DFT results

formula & space group & functional & remark & bulk/shear modulus ratio & longitudinal speed of sound [km s⁻¹] & shear sound velocity [km s⁻¹] & mean acoustic wave velocity [km s⁻¹] & Debye temperature [K] & minimum lattice thermal conductivity κ$_{min}$ [W m⁻¹ K⁻¹] \\
\hline
Zn$_5$Al$_2$ & P4/mbm & r²SCAN & metallic, and in good metals electrons carry most of the heat & 3.57 & 4.27 & 1.93 & 2.17 & 258 & 0.72 \\
CaCo & R$\bar{3}$m & r2SCAN+rVV10 & metallic, and in good metals electrons carry most of the heat & 2.19 & 4.19 & 2.23 & 2.50 & 255 & 0.57 \\
MgNiW2O8 & P1 & r2SCAN+U & - & 1.96 & 5.53 & 3.05 & 3.40 & 451 & 1.3 \\
CrFeGaC & P$\bar{3}$m1 & r²SCAN & metallic, and in good metals electrons carry most of the heat & 1.66 & 6.46 & 3.74 & 4.15 & 549 & 1.5 \\
Mn$_3$Cr$_2$Ti(PO$_4$)$_6$ & P1 & r2SCAN+U & - & 2.72 & 7.72 & 3.83 & 4.30 & 562 & 1.6 \\
C$_6$H$_{18}$B$_{10}$O$_2$ & P$\bar{1}$ & r2SCAN+rVV10 & - & 1.64 & 4.04 & 2.34 & 2.60 & 380 & 1.2 \\
Fe$_3$(PO$_4$)$_2$·8H$_2$O & C2/m & r2SCAN+U+rVV10 & - & 1.83 & 5.57 & 3.13 & 3.49 & 518 & 1.6 \\
C2H12Cl2N8O10Sr & P-1 & r2SCAN+rVV10 & - & 2.80 & 3.90 & 1.92 & 2.15 & 296 & 0.92 \\
Y$_3$Rh$_2$Ga$_4$ & C2/m & r²SCAN & metallic, and in good metals electrons carry most of the heat & 2.41 & 4.52 & 2.34 & 2.62 & 288 & 0.70 \\
Ni$_9$Al$_2$Si & P4/mmm & r²SCAN & metallic, and in good metals electrons carry most of the heat & 2.01 & 6.73 & 3.68 & 4.10 & 553 & 1.6 \\
ScVAl & Imma & r²SCAN & metallic, and in good metals electrons carry most of the heat & 1.65 & 6.66 & 3.85 & 4.28 & 484 & 1.2 \\
KHS$_2$O$_7$ & P2$_1$/c & r²SCAN & - & 1.96 & 3.44 & 1.89 & 2.11 & 263 & 0.70 \\